First-principles data

Formula  Space group  Case  Functional  Remark  Mean electron effective mass [m_e]
ordered GeS₀.₅Se₀.₅  Pmc2₁, #26  -  DFT-LDA  doubtful: it relaxed to a cell whose proportions differ from the given one's by over 8%  0.18
NaBaCdSb  F-43m, #216  -  HSE06 hybrid DFT  -  0.18
RbTlSc2S4  P-6m2  -  DFT-LDA  -  0.75
K₂CdSnCl₆  R3, #146  lattice parameters set to K₂CdSnBr₆ values  HLE16  doubtful  0.67
K₂CdTiO₄  I-4, #82  [001], [110] shear strain component = +1.12%  vdW-DF-C09  doubtful: the differences between the cells may be largely numerical noise or rounding  0.68
As₂S₃ (arsenious sulfide)  P2₁/m, #11  lattice parameters set to Sb₂S₃ values  rev-vdW-DF2  -  0.20
trirutile magnesium ditantalate  -  +3% [110] uniaxial strain, lateral dimensions fixed  r2SCAN meta-GGA  -  1.75
Zr₄Pt₄SnGeSi₂  Pm, #6  under uniaxial strain of +1.2% in the [001] direction  GGA-PBEsol  doubtful  1.06
C2Br3N  P21/c  at 1.5 GPa  r2SCAN+D3(BJ)  -  2.07
S (elemental sulfur)  C2/c, #15  (100) biaxial strain, ε = +0.75%  HSE06+D3  -  1.05
ZnHfSe3  R-3  at 6 GPa  mBJ  -  0.72
LiCa₂AlSe₄  I-4, #82  -  rSCAN  -  0.36